DFT results

DFT-PBEsol predicts that Fe5Co4Pd [P4/m] has an energy of formation of 0.02 eV per atom.

DFT-PBEsol predicts that La6IrTe2 [P-62m, #189] has an energy of formation of -0.92 eV per atom.

WC gives BaSrCa4O6 [C2/m, #12] (remark: doubtful: it includes the strain energy of another functional's geometry) an energy of formation of -3.11 eV per atom.

DFT (r2SCAN) predicts that IrCoAl2 [P4/mmm, #123] has an energy of formation of -0.80 eV per atom.

PET-OMat-S (machine-learned potential) predicts that CdHgIn8Sb8Se2 [Cm, #8] has an energy of formation of -0.17 eV per atom.

MACE-MPA-0 (machine-learned potential) gives FeRh2Al8 [Immm] (remark: not the ground state) an energy of formation of -0.53 eV per atom.

SevenNet-0 (machine-learned potential) predicts that Ag2GeTe3 [Cc, #9] has an energy of formation of -0.11 eV per atom.

TM gives a sheet of Zr2SSe2Te [Cm] (1 layer) (remark: doubtful: it includes the strain energy of another functional's geometry) an energy of formation of -1.30 eV per atom.